DFT-r2SCAN predicts that a Si dangling bond (backed by three Si, a centre of the Pb family) near the interface of SiO2 on (001) silicon (model 2) (1.1 Å into the Si from interface 1, total charge 0, reaction: Si-H → H in one of that atom's back bonds) (remark: one path at one site in one model; the same calculation in HSE06 missed its lab check) has a forward activation energy of 1.61 eV, a back-reaction barrier, Eb,rev of 0.18 eV and an energy difference between final and initial states, E_f − Ei of 1.43 eV.
DFT-HSE06 predicts that a Si dangling bond (backed by three Si, a centre of the Pb family) near the interface of SiO2 on Si0.75Ge0.25(110) strained to Si (0.7 Å into the Si0.75Ge0.25 from interface 2, total charge 0, reaction: Si-H → bare Si + H in a nearby bond) (remark: one path at one site in one model; this method missed its lab check) has a forward activation energy of 2.75 eV, a back-reaction barrier, Eb,rev of 0.71 eV and an energy difference between final and initial states, E_f − Ei of 2.04 eV.
HISS gives a regular Si-O bond near the interface of SiO2 on the polar faces of 4H-SiC (0.1 Å into the amorphous SiO2 from interface 1, the Si face, (0001), of 4H-SiC against SiO2, total charge 0, reaction: Si-O + H2O → Si-OH + H-O) (remark: one path at one site in one model; the bonds that change differ from those named; not checked against measurements) a forward activation energy of 5.47 eV, a back-reaction barrier, Eb,rev of 0.25 eV and an energy difference between final and initial states, E_f − Ei of 5.22 eV.